DFT results

- ordered PdIn0.5Al0.5 (space group P4/mmm): DFT (LDA) ΔE_f -0.74 eV per atom
- Ga4 Hg1 P4 Se1 (space group R3m), biaxially strained by +1.5% in the (0001) plane: DFT (PBEsol) (remark: without LO-TO splitting) highest-frequency Γ mode without LO–TO splitting 364 cm⁻¹